When Ga4Na8Ni3 (P4/nmm) is calculated with r²SCAN+rVV10, the density is 2.74 g/cm³, the cohesive energy is 2.52 eV/atom and the states at Fermi level is 0.434 per eV per atom.

We ran r2SCAN on Ta2W (I4/mmm) and found that its width of the hyperbolic range of photon energy is 0.00 eV, its chroma C* is 1, its lightness L* is 76, its redness a* is 1, its yellowness b* is 1 and its least plasma energy over polarisations is 5.94 eV.

We ran an independent-particle absorption spectrum (r²SCAN+rVV10, shifted to HSE06's gap) on Cl4F4Si3 (P1) and found that its birefringence at 589 nm is 0.226, its refractive index at 589 nm is 1.76 and its computed height of the onset of absorption above the band gap is 0.03 eV.

When PrB4C2 (I4/mmm) is calculated with r2SCAN, the volume is 8.8 Å³ per atom.